Calculated properties

atomic F adsorbed on clean Mo(110), coverage 0.89 per nm²
functional: RPBE
shortest adsorbate–surface F–Mo distance: 2.15 Å